Relaxed structures from a DFT study of Sn on Au's site at the coherent twin boundary on (111) in Au (Fm-3m)

They can include metastable forms, forms that only their symmetry keeps from distorting, and reference structures, such as a clean host or a free molecule. Many lattices were held, and may come from another functional. Learned potentials proposed many of the starting structures, and made any amorphous part.

A periodic cell with the fault and a point defect at one site (167 Au and 1 Sn atoms), relaxed in r2SCAN:
168
Lattice="8.7537 -5.054 0 0 10.108 0 0 0 33.4169" pbc="T T T"
Au 5.828 -3.365 2.33
Au 1.459 -0.842 2.333
Au 4.375 -0.84 2.337
Au 7.293 -0.846 2.337
Au 0 1.685 2.333
Au 2.926 1.689 2.33
Au 5.839 1.685 2.337
Au 1.46 4.208 2.337
Au 4.379 4.214 2.337
Au 7.295 4.212 2.333
Au 0 6.73 2.33
Au 2.914 6.739 2.337
Au 7.284 -4.205 4.711
Au 2.916 -1.684 4.725
Au 5.828 -1.681 4.722
Au 1.47 0.849 4.711
Au 4.384 0.848 4.722
Au 7.296 0.834 4.722
Au 0 3.368 4.725
Au 2.926 3.373 4.722
Au 5.837 3.37 4.725
Au 1.458 5.888 4.722
Au 4.37 5.902 4.722
Au 0 8.411 4.711
Au 4.368 -2.522 7.132
Au 7.277 -2.511 7.132
Sn 0 0 7.132
Au 2.941 0.008 7.132
Au 5.836 0 7.132
Au 1.477 2.543 7.132
Au 4.386 2.532 7.132
Au 7.29 2.503 7.132
Au 0 5.044 7.132
Au 2.918 5.054 7.132
Au 5.813 5.062 7.132
Au 1.463 7.557 7.132
Au 2.916 -1.684 9.539
Au 5.828 -1.681 9.541
Au 4.384 0.848 9.541
Au 7.296 0.834 9.541
Au 0 3.368 9.539
Au 2.926 3.373 9.541
Au 5.837 3.37 9.539
Au 1.458 5.888 9.541
Au 4.37 5.902 9.541
Au 7.284 -4.205 9.553
Au 1.47 0.849 9.553
Au 0 8.411 9.553
Au 5.828 -3.365 11.933
Au 1.459 -0.842 11.931
Au 4.375 -0.84 11.926
Au 7.293 -0.846 11.926
Au 0 1.685 11.931
Au 2.926 1.689 11.933
Au 5.839 1.685 11.926
Au 1.46 4.208 11.926
Au 4.379 4.214 11.926
Au 7.295 4.212 11.931
Au 0 6.73 11.933
Au 2.914 6.739 11.926
Au 4.374 -2.525 14.312
Au 7.294 -2.528 14.31
Au 0 0 14.314
Au 2.918 0.001 14.31
Au 5.836 0 14.308
Au 1.459 2.526 14.31
Au 4.38 2.529 14.312
Au 7.296 2.527 14.31
Au 0 5.051 14.312
Au 2.918 5.054 14.308
Au 5.836 5.055 14.31
Au 1.458 7.581 14.31
Au 7.294 -4.211 16.693
Au 2.917 -1.684 16.691
Au 5.836 -1.685 16.689
Au 1.46 0.843 16.693
Au 4.377 0.842 16.689
Au 7.295 0.843 16.689
Au 0 3.368 16.691
Au 2.917 3.369 16.689
Au 5.837 3.37 16.691
Au 1.459 5.897 16.689
Au 4.377 5.896 16.689
Au 0 8.423 16.693
Au 5.835 -3.369 19.07
Au 1.459 -0.842 19.072
Au 4.377 -0.842 19.07
Au 7.294 -0.843 19.07
Au 0 1.685 19.072
Au 2.919 1.685 19.07
Au 5.836 1.684 19.07
Au 1.459 4.211 19.07
Au 4.377 4.212 19.07
Au 7.295 4.212 19.072
Au 0 6.738 19.07
Au 2.918 6.738 19.07
Au 4.376 -2.527 21.45
Au 7.294 -2.527 21.449
Au 2.918 0 21.449
Au 5.836 0 21.449
Au 1.459 2.527 21.449
Au 4.377 2.527 21.45
Au 7.295 2.527 21.449
Au 0 5.053 21.45
Au 2.918 5.054 21.449
Au 5.836 5.054 21.449
Au 1.459 7.581 21.449
Au 0 0 21.452
Au 7.293 -4.211 23.84
Au 2.916 -1.684 23.84
Au 5.836 -1.684 23.84
Au 1.461 0.843 23.84
Au 4.377 0.842 23.84
Au 7.294 0.842 23.84
Au 0 3.368 23.84
Au 2.918 3.37 23.84
Au 5.837 3.37 23.84
Au 1.459 5.896 23.84
Au 4.376 5.896 23.84
Au 0 8.421 23.84
Au 4.376 -2.527 26.231
Au 7.294 -2.527 26.231
Au 0 0 26.228
Au 2.918 0 26.231
Au 5.836 0 26.232
Au 1.459 2.527 26.231
Au 4.377 2.527 26.231
Au 7.295 2.527 26.231
Au 0 5.053 26.231
Au 2.918 5.054 26.232
Au 5.836 5.054 26.231
Au 1.459 7.581 26.231
Au 5.835 -3.369 28.61
Au 1.459 -0.842 28.609
Au 4.377 -0.842 28.611
Au 7.294 -0.843 28.611
Au 0 1.685 28.609
Au 2.919 1.685 28.61
Au 5.836 1.684 28.611
Au 1.459 4.211 28.611
Au 4.377 4.212 28.611
Au 7.295 4.212 28.609
Au 0 6.738 28.61
Au 2.918 6.738 28.611
Au 7.294 -4.211 30.988
Au 2.917 -1.684 30.99
Au 5.836 -1.685 30.992
Au 1.46 0.843 30.988
Au 4.377 0.842 30.992
Au 7.295 0.843 30.992
Au 0 3.368 30.99
Au 2.917 3.369 30.992
Au 5.837 3.37 30.99
Au 1.459 5.897 30.992
Au 4.377 5.896 30.992
Au 0 8.423 30.988
Au 4.374 -2.525 33.369
Au 7.294 -2.528 33.371
Au 0 0 33.366
Au 2.918 0.001 33.371
Au 5.836 0 33.372
Au 1.459 2.526 33.371
Au 4.38 2.529 33.369
Au 7.296 2.527 33.371
Au 0 5.051 33.369
Au 2.918 5.054 33.372
Au 5.836 5.055 33.371
Au 1.458 7.581 33.371

A periodic cell with the fault and a point defect at one site (167 Au and 1 Sn atoms), relaxed in r2SCAN:
168
Lattice="8.7537 -5.054 0 0 10.108 0 0 0 33.4169" pbc="T T T"
Au 5.831 -3.367 2.34
Au 8.743 -3.363 2.324
Au 4.381 -0.845 2.336
Au 7.291 -0.839 2.34
Au 2.929 1.691 2.324
Au 5.84 1.687 2.34
Au 1.459 4.216 2.336
Au 4.381 4.215 2.34
Au 7.291 4.209 2.336
Au 0 6.734 2.34
Au 2.918 6.734 2.34
Au 1.459 9.253 2.324
Au 5.836 -1.685 4.736
Au 8.742 -1.666 4.738
Sn 1.459 0.842 4.749
Au 4.399 0.843 4.738
Au 7.295 0.842 4.735
Au 2.929 3.388 4.738
Au 5.836 3.369 4.736
Au 8.743 3.35 4.738
Au 1.459 5.896 4.736
Au 4.377 5.896 4.735
Au 7.273 5.897 4.738
Au 2.928 8.404 4.738
Au 4.382 -2.53 7.143
Au 5.841 -0.002 7.143
Au 7.29 2.524 7.143
Au -0.001 5.06 7.143
Au 2.919 5.06 7.143
Au 5.831 5.052 7.143
Au 7.291 -2.525 7.151
Au 2.932 -0.008 7.165
Au 1.459 2.543 7.165
Au 4.381 2.529 7.151
Au 8.74 5.046 7.165
Au 1.459 7.576 7.151
Au 7.291 -4.21 9.546
Au 5.832 -1.683 9.543
Au 8.75 -1.682 9.546
Au 1.459 0.842 9.546
Au 4.381 0.844 9.546
Au 7.295 0.842 9.541
Au 2.922 3.372 9.546
Au 5.839 3.371 9.543
Au 1.459 5.892 9.543
Au 4.377 5.896 9.541
Au 0 8.419 9.546
Au 2.918 8.419 9.546
Au 5.835 -3.368 11.924
Au 1.459 -0.842 11.924
Au 4.375 -0.841 11.925
Au 7.293 -0.842 11.924
Au 0 1.685 11.924
Au 2.918 1.685 11.924
Au 5.837 1.686 11.924
Au 1.459 4.21 11.925
Au 4.379 4.212 11.924
Au 7.296 4.213 11.925
Au 0 6.737 11.924
Au 2.917 6.737 11.924
Au 4.376 -2.527 14.303
Au 7.295 -2.527 14.304
Au 0 0 14.306
Au 2.918 0 14.306
Au 5.835 0.001 14.303
Au 1.459 2.527 14.306
Au 4.376 2.527 14.304
Au 7.296 2.527 14.303
Au 0 5.053 14.303
Au 2.918 5.053 14.303
Au 5.836 5.055 14.303
Au 1.459 7.582 14.304
Au 7.295 -4.212 16.685
Au 2.918 -1.685 16.685
Au 5.836 -1.685 16.683
Au 1.459 0.842 16.686
Au 4.377 0.842 16.685
Au 7.295 0.842 16.684
Au 0 3.369 16.685
Au 2.918 3.369 16.685
Au 5.836 3.369 16.683
Au 1.459 5.896 16.683
Au 4.377 5.896 16.684
Au 0 8.423 16.685
Au 5.836 -3.369 19.065
Au 1.459 -0.843 19.066
Au 4.377 -0.842 19.065
Au 7.294 -0.842 19.065
Au 0 1.685 19.066
Au 2.918 1.685 19.066
Au 5.836 1.685 19.065
Au 1.459 4.211 19.065
Au 4.377 4.212 19.065
Au 7.295 4.212 19.065
Au 0 6.738 19.065
Au 2.918 6.738 19.065
Au 4.376 -2.527 21.446
Au 7.295 -2.527 21.445
Au -0.001 0 21.446
Au 2.919 0 21.446
Au 5.836 0.001 21.446
Au 1.459 2.528 21.446
Au 4.377 2.527 21.445
Au 7.295 2.527 21.446
Au -0.001 5.054 21.446
Au 2.919 5.054 21.446
Au 5.836 5.055 21.446
Au 1.459 7.581 21.445
Au 7.295 -4.211 23.838
Au 2.918 -1.685 23.838
Au 5.836 -1.685 23.837
Au 1.459 0.842 23.834
Au 4.377 0.842 23.838
Au 7.295 0.842 23.838
Au 0 3.369 23.838
Au 2.918 3.369 23.838
Au 5.836 3.369 23.837
Au 1.459 5.896 23.837
Au 4.377 5.896 23.838
Au 0 8.423 23.838
Au 4.377 -2.527 26.229
Au 7.295 -2.527 26.228
Au 0 0 26.227
Au 2.918 0 26.227
Au 5.836 0 26.229
Au 1.459 2.527 26.227
Au 4.377 2.527 26.228
Au 7.295 2.527 26.229
Au 0 5.054 26.229
Au 2.918 5.054 26.229
Au 5.836 5.054 26.229
Au 1.459 7.581 26.228
Au 5.836 -3.37 28.61
Au 1.459 -0.843 28.608
Au 4.376 -0.842 28.608
Au 7.295 -0.843 28.61
Au -0.001 1.685 28.608
Au 2.919 1.685 28.608
Au 5.835 1.684 28.61
Au 1.459 4.211 28.608
Au 4.376 4.211 28.61
Au 7.296 4.212 28.608
Au 0 6.739 28.61
Au 2.918 6.739 28.61
Au 7.295 -4.211 30.989
Au 2.918 -1.685 30.989
Au 5.833 -1.683 30.987
Au 1.459 0.842 30.984
Au 4.377 0.843 30.989
Au 7.295 0.842 30.988
Au 0 3.369 30.989
Au 2.918 3.369 30.989
Au 5.839 3.371 30.987
Au 1.459 5.893 30.987
Au 4.377 5.896 30.988
Au 0 8.423 30.989
Au 7.288 -2.523 33.364
Au 0 0 33.366
Au 2.918 0 33.366
Au 5.836 0.002 33.371
Au 8.752 -0.001 33.371
Au 1.459 2.528 33.366
Au 4.383 2.531 33.364
Au 7.297 2.526 33.371
Au 2.92 5.053 33.371
Au 5.836 5.056 33.371
Au 1.459 7.573 33.364
Au 4.375 7.58 33.371

A periodic cell with the fault and a point defect at one site (167 Au and 1 Sn atoms), relaxed in r2SCAN:
168
Lattice="8.7537 -5.054 0 0 10.108 0 0 0 33.4169" pbc="T T T"
Au 5.836 -3.369 2.353
Au 8.733 -3.369 2.353
Au 4.388 -0.861 2.353
Au 7.295 -0.842 2.353
Sn 2.918 1.685 2.355
Au 5.857 1.685 2.353
Au 1.448 4.23 2.353
Au 4.387 4.23 2.353
Au 7.295 4.212 2.353
Au 0 6.739 2.353
Au 2.918 6.739 2.353
Au 1.448 9.247 2.353
Au 5.84 -1.688 4.75
Au 7.3 0.84 4.75
Au 8.749 3.366 4.75
Au 1.458 5.902 4.75
Au 4.377 5.902 4.75
Au 7.29 5.894 4.75
Au 8.75 -1.682 4.755
Au 1.447 0.835 4.769
Au 4.389 0.835 4.769
Au 2.918 3.384 4.769
Au 5.84 3.372 4.755
Au 2.918 8.418 4.755
Au 4.379 -2.526 7.147
Au 7.295 -2.53 7.147
Au 7.295 2.524 7.147
Au 0.002 5.055 7.147
Au 5.833 5.055 7.147
Au 1.457 7.582 7.147
Au 2.918 0 7.153
Au 5.844 -0.005 7.154
Au 1.459 2.527 7.153
Au 4.377 2.527 7.153
Au 8.746 5.049 7.154
Au 2.918 5.063 7.154
Au 7.294 -4.211 9.542
Au 2.918 -1.685 9.538
Au 5.835 -1.686 9.542
Au 1.459 0.842 9.541
Au 4.377 0.842 9.541
Au 7.296 0.843 9.542
Au -0.001 3.37 9.538
Au 2.918 3.37 9.541
Au 5.836 3.37 9.538
Au 1.458 5.897 9.542
Au 4.378 5.897 9.542
Au 0 8.422 9.542
Au 5.836 -3.369 11.921
Au 1.459 -0.842 11.92
Au 4.377 -0.842 11.92
Au 7.295 -0.843 11.92
Au 0 1.685 11.92
Au 2.918 1.685 11.922
Au 5.835 1.685 11.92
Au 1.459 4.211 11.92
Au 4.377 4.211 11.92
Au 7.294 4.211 11.92
Au 0 6.739 11.921
Au 2.918 6.739 11.92
Au 4.377 -2.527 14.301
Au 7.295 -2.527 14.301
Au 0.001 0 14.301
Au 2.918 0 14.302
Au 5.835 0 14.301
Au 1.459 2.527 14.302
Au 4.377 2.527 14.302
Au 7.295 2.527 14.301
Au 0 5.054 14.301
Au 2.918 5.053 14.301
Au 5.836 5.054 14.301
Au 1.459 7.581 14.301
Au 7.295 -4.211 16.681
Au 2.918 -1.684 16.681
Au 5.835 -1.685 16.681
Au 1.459 0.842 16.682
Au 4.377 0.842 16.682
Au 7.295 0.843 16.681
Au 0 3.369 16.681
Au 2.918 3.37 16.682
Au 5.836 3.369 16.681
Au 1.459 5.896 16.681
Au 4.377 5.896 16.681
Au 0 8.423 16.681
Au 5.836 -3.369 19.062
Au 1.459 -0.843 19.062
Au 4.377 -0.843 19.062
Au 7.295 -0.842 19.062
Au 0 1.685 19.062
Au 2.918 1.685 19.063
Au 5.836 1.685 19.062
Au 1.459 4.212 19.062
Au 4.377 4.212 19.062
Au 7.295 4.212 19.062
Au 0 6.739 19.062
Au 2.918 6.738 19.062
Au 4.377 -2.527 21.442
Au 7.295 -2.527 21.442
Au 0 0 21.443
Au 2.918 -0.001 21.441
Au 5.836 0 21.443
Au 1.458 2.527 21.441
Au 4.377 2.527 21.441
Au 7.295 2.527 21.442
Au 0 5.054 21.442
Au 2.918 5.054 21.443
Au 5.835 5.054 21.442
Au 1.459 7.581 21.442
Au 7.294 -4.211 23.835
Au 2.918 -1.684 23.833
Au 5.836 -1.685 23.835
Au 1.459 0.842 23.833
Au 4.377 0.842 23.833
Au 7.295 0.842 23.835
Au 0 3.369 23.833
Au 2.918 3.369 23.833
Au 5.836 3.369 23.833
Au 1.459 5.896 23.835
Au 4.377 5.896 23.835
Au 0 8.423 23.835
Au 4.377 -2.526 26.226
Au 7.295 -2.527 26.226
Au 0.001 0.001 26.224
Au 2.918 -0.001 26.224
Au 5.835 0.001 26.224
Au 1.458 2.527 26.224
Au 4.378 2.527 26.224
Au 7.294 2.527 26.226
Au 0 5.054 26.226
Au 2.918 5.053 26.224
Au 5.835 5.054 26.226
Au 1.459 7.581 26.226
Au 5.836 -3.369 28.605
Au 1.459 -0.843 28.605
Au 4.377 -0.843 28.605
Au 7.292 -0.841 28.603
Au 0 1.685 28.605
Au 2.918 1.685 28.6
Au 5.836 1.685 28.605
Au 1.458 4.212 28.605
Au 4.377 4.212 28.605
Au 7.298 4.213 28.603
Au 0 6.739 28.605
Au 2.918 6.735 28.603
Au 7.295 -4.21 30.987
Au 5.834 -1.686 30.987
Au 8.747 -1.681 30.98
Au 1.458 0.842 30.981
Au 4.377 0.842 30.981
Au 7.295 0.844 30.987
Au 2.918 3.37 30.981
Au 5.842 3.373 30.98
Au 1.457 5.895 30.987
Au 4.379 5.895 30.987
Au 0.002 8.422 30.987
Au 2.918 8.416 30.98
Au 7.29 -2.525 33.373
Au 2.918 -0.014 33.355
Au 5.84 -0.002 33.369
Au 8.75 0.003 33.373
Au 1.447 2.534 33.355
Au 4.389 2.534 33.355
Au 7.299 2.529 33.373
Au 2.918 5.059 33.369
Au 5.84 5.057 33.373
Au 8.749 5.052 33.369
Au 1.458 7.576 33.373
Au 4.377 7.576 33.373

A periodic cell with the fault and a point defect at one site (167 Au and 1 Sn atoms), relaxed in r2SCAN:
168
Lattice="8.7537 -5.054 0 0 10.108 0 0 0 33.4169" pbc="T T T"
Au 5.832 -3.367 2.371
Au 1.471 -0.849 2.386
Au 4.382 -0.844 2.367
Au 7.294 -0.837 2.367
Au 0 1.699 2.386
Au 2.922 1.687 2.371
Au 5.832 1.682 2.367
Au 1.46 4.217 2.367
Au 4.372 4.21 2.367
Au 7.282 4.204 2.386
Au 0 6.734 2.371
Au 2.922 6.736 2.367
Au 7.294 -4.211 4.759
Au 2.925 -1.689 4.76
Au 5.838 -1.683 4.752
Au 1.46 0.843 4.759
Au 4.377 0.84 4.752
Au 7.293 0.844 4.752
Au 0 3.378 4.76
Au 2.916 3.37 4.752
Au 5.829 3.365 4.76
Au 1.461 5.898 4.752
Au 4.377 5.894 4.752
Au 0 8.422 4.759
Au 4.38 -2.529 7.147
Au 7.295 -2.527 7.145
Au 2.918 0 7.145
Au 5.836 0 7.146
Au 1.459 2.527 7.145
Au 4.374 2.525 7.147
Au 7.295 2.527 7.145
Au 0 5.057 7.147
Au 2.918 5.054 7.146
Au 5.836 5.054 7.145
Au 1.459 7.581 7.145
Au 0 0 7.151
Au 7.294 -4.211 9.538
Au 2.917 -1.684 9.535
Au 5.837 -1.684 9.537
Au 1.46 0.843 9.538
Au 4.377 0.841 9.537
Au 7.294 0.843 9.537
Au 0 3.369 9.535
Au 2.917 3.37 9.537
Au 5.836 3.37 9.535
Au 1.46 5.897 9.537
Au 4.377 5.895 9.537
Au 0 8.422 9.538
Au 5.835 -3.369 11.917
Au 1.459 -0.843 11.918
Au 4.377 -0.842 11.917
Au 7.295 -0.843 11.917
Au 0 1.685 11.918
Au 2.918 1.685 11.917
Au 5.836 1.685 11.917
Au 1.459 4.211 11.917
Au 4.377 4.212 11.917
Au 7.294 4.211 11.918
Au 0 6.738 11.917
Au 2.918 6.739 11.917
Au 4.377 -2.527 14.298
Au 7.295 -2.527 14.298
Au 0 0 14.299
Au 2.918 0 14.298
Au 5.836 0 14.297
Au 1.459 2.527 14.298
Au 4.377 2.527 14.298
Au 7.295 2.527 14.298
Au 0 5.054 14.298
Au 2.918 5.054 14.297
Au 5.836 5.054 14.298
Au 1.459 7.581 14.298
Au 7.294 -4.211 16.678
Au 2.917 -1.684 16.678
Au 5.836 -1.684 16.678
Au 1.46 0.843 16.678
Au 4.377 0.842 16.678
Au 7.294 0.842 16.678
Au 0 3.369 16.678
Au 2.917 3.37 16.678
Au 5.836 3.37 16.678
Au 1.46 5.896 16.678
Au 4.377 5.896 16.678
Au 0 8.422 16.678
Au 5.836 -3.369 19.058
Au 1.459 -0.842 19.058
Au 4.377 -0.842 19.059
Au 7.295 -0.842 19.059
Au 0 1.684 19.058
Au 2.918 1.685 19.058
Au 5.836 1.684 19.059
Au 1.459 4.212 19.059
Au 4.377 4.212 19.059
Au 7.295 4.212 19.058
Au 0 6.739 19.058
Au 2.918 6.738 19.059
Au 4.377 -2.527 21.439
Au 7.294 -2.527 21.437
Au 0 0 21.438
Au 2.918 0 21.437
Au 5.836 0 21.44
Au 1.459 2.527 21.437
Au 4.377 2.527 21.439
Au 7.295 2.526 21.437
Au 0 5.054 21.439
Au 2.918 5.054 21.44
Au 5.835 5.054 21.437
Au 1.459 7.58 21.437
Au 7.294 -4.211 23.828
Au 2.917 -1.684 23.829
Au 5.837 -1.685 23.832
Au 1.46 0.843 23.828
Au 4.376 0.842 23.832
Au 7.295 0.844 23.832
Au 0 3.368 23.829
Au 2.917 3.369 23.832
Au 5.837 3.37 23.829
Au 1.459 5.898 23.832
Au 4.378 5.896 23.832
Au 0 8.422 23.828
Au 4.374 -2.525 26.22
Au 7.294 -2.527 26.221
Au 0 0 26.216
Au 2.918 0 26.221
Au 5.836 0 26.221
Au 1.46 2.527 26.221
Au 4.38 2.529 26.22
Au 7.295 2.526 26.221
Au 0 5.05 26.22
Au 2.918 5.054 26.221
Au 5.835 5.054 26.221
Au 1.459 7.58 26.221
Au 5.829 -3.365 28.596
Au 1.46 -0.843 28.597
Au 4.377 -0.84 28.604
Au 7.293 -0.844 28.604
Au 0 1.685 28.597
Au 2.925 1.689 28.596
Au 5.838 1.684 28.604
Au 1.461 4.21 28.604
Au 4.377 4.214 28.604
Au 7.294 4.211 28.597
Au 0 6.73 28.596
Au 2.916 6.737 28.604
Au 7.283 -4.205 30.97
Au 2.922 -1.687 30.985
Au 5.832 -1.682 30.99
Au 1.471 0.849 30.97
Au 4.381 0.844 30.99
Au 7.294 0.838 30.99
Au 0 3.374 30.985
Au 2.922 3.372 30.99
Au 5.832 3.367 30.985
Au 1.459 5.891 30.99
Au 4.372 5.898 30.99
Au 0 8.41 30.97
Au 4.377 -2.527 33.386
Au 7.284 -2.508 33.386
Sn 0 0 33.388
Au 2.939 0 33.386
Au 5.836 0 33.386
Au 1.47 2.546 33.386
Au 4.377 2.527 33.386
Au 7.284 2.508 33.386
Au 0 5.054 33.386
Au 2.918 5.054 33.386
Au 5.814 5.054 33.386
Au 1.47 7.562 33.386
